DFT results

Formula & Space group & System & Functional & Remark & Result \\
\hline
MnGa2S4 & I-4 & - & DFT-PBE & - & heat of formation -0.66 eV per atom \\
AlB5P6 & P-62m & at 2 GPa & PBE+D3(BJ) & - & cell length a 5.743 angstrom; lattice parameter c 6.465 angstrom; volumetric mass density 2.400 g/cm³; mean NN distance 1.888 angstrom; shortest P nearest-neighbour distance 1.801 angstrom; maximum distance from P to its first-shell neighbors 1.916 angstrom \\
IrPdNi2Si4 & Pm & - & DFT-r2SCAN & doubtful: it includes the strain energy of another functional's geometry & heat of formation -0.54 eV per atom \\
monoclinic Mg$_{3}$CdO$_{4}$ & P2/m & fixed Mg$_{3}$ZnO$_{4}$ cell & DFT-PBE & - & bulk elastic modulus 208 GPa \\